Task: estimate the HSE06 on r²SCAN geometries result for an O atom (bonded to 1 In and 3 Zn; 2.66 Å from the defect) at interstitial H (charge -1; as H on metal; nearest metals Zn at 1.6 Å, Zn at 1.8 Å, Ga at 2.8 Å, Ga at 3.0 Å and In at 3.1 Å) in amorphous InGaZnO4 quenched at 3 K/ps (remark: such values missed their lab check; a learned potential made the glass; usually not the lowest form at this charge).
Answer: ¹⁷O C_Q -3.13 MHz